Formula	Space group	System	Functional	Film's refractive index n at 193 nm	Film's extinction coefficient k at 193 nm
brannerite-type CuV2O6	C2/m	gap: HSE06, wavelength: 193, period: 100, width: 30, height: 200	r2SCAN with the gap of HSE06, with independent particles	2.38	1.52
B1 YAs	-	gap: HSE06, wavelength: 193, period: 100, width: 30, height: 150	PBEsol, with independent particles	1.68	2.14
ZnIn2SnSb4	I-42m	gap: own, wavelength: 193, period: 100, width: 30, height: 150	r2SCAN+rVV10, with independent particles	0.81	2.10
spinel Sn3N4	Fd-3m	gap: HSE06, wavelength: 193, period: 100, width: 30, height: 100	r2SCAN+rVV10 with the gap of HSE06, with independent particles	2.87	0.97
Ba3CaSi8	R32	gap: own, wavelength: 193, period: 100, width: 30, height: 150	r2SCAN, with independent particles	0.94	2.14
pseudowollastonite-type SrGeO3	C2/c	gap: G0W0, wavelength: 193, period: 100, width: 30, height: 150	r2SCAN with the gap of G₀W₀@r2SCAN, with independent particles	1.87	0.00
MnV2O5	Cmcm	gap: HSE06, wavelength: 193, period: 100, width: 30, height: 200	r2SCAN+U with the gap of HSE06, with independent particles	2.24	1.02
Ba3Cr2O8	R-3m	gap: own, wavelength: 193, period: 100, width: 30, height: 150	r2SCAN, with independent particles	2.24	0.88
Al2Mo3O12	Pbcn	gap: G0W0, wavelength: 193, period: 100, width: 30, height: 150	r2SCAN with the gap of G₀W₀@r2SCAN, with independent particles	2.30	0.00
LaAg4Ga2	Cmmm	gap: HSE06, wavelength: 193, period: 100, width: 30, height: 150	PBEsol, with independent particles	0.92	1.76
CrVO4-III	-	gap: HSE06, wavelength: 193, period: 100, width: 30, height: 240	r2SCAN+U with the gap of HSE06, with independent particles	2.52	1.44
Tm3MgRh4	R-3m	gap: HSE06, wavelength: 193, period: 100, width: 30, height: 150	r2SCAN, with independent particles	1.66	1.98
Tl2CuBr4	P4/mmm	gap: own, wavelength: 193, period: 100, width: 30, height: 150	r2SCAN, with independent particles	1.72	1.33
Ti5Te4	I4/m	gap: HSE06, wavelength: 193, period: 100, width: 30, height: 150	PBEsol, with independent particles	1.94	2.19
WB4	P63/mmc	gap: HSE06, wavelength: 193, period: 100, width: 30, height: 250	r2SCAN, with independent particles	2.72	1.70
Cd2Co3O8	C2/m	gap: own, wavelength: 193, period: 100, width: 30, height: 150	r2SCAN, with independent particles	1.37	1.41
Nd3AsSe2	Immm	gap: HSE06, wavelength: 193, period: 40, width: 12, height: 150	r2SCAN+rVV10, with independent particles	2.08	2.02
Ba2S3	I41md	gap: HSE06, wavelength: 193, period: 100, width: 30, height: 225	r2SCAN+U+rVV10 with the gap of HSE06, with independent particles	2.79	1.33
NiTaO4	I41md	gap: own, wavelength: 193, period: 100, width: 30, height: 150	r2SCAN, with independent particles	1.48	1.25
CoRuF6	R-3	gap: own, wavelength: 193, period: 100, width: 30, height: 150	r2SCAN, with independent particles	1.86	0.37
Ni5SnSe2	I4/mmm	gap: HSE06, wavelength: 193, period: 100, width: 30, height: 150	PBEsol, with independent particles	1.81	1.44
Pr6OsO12	R-3	gap: own, wavelength: 193, period: 100, width: 30, height: 150	r2SCAN with the gap of VASP's r2SCAN, with independent particles	2.56	0.84
Ba8In2Ga	C2/m	gap: HSE06, wavelength: 193, period: 100, width: 30, height: 150	PBEsol, with independent particles	0.58	1.13
Cu5V2O10	P21/c	gap: HSE06, wavelength: 193, period: 100, width: 30, height: 75	r2SCAN+U with the gap of HSE06, with independent particles	2.21	1.03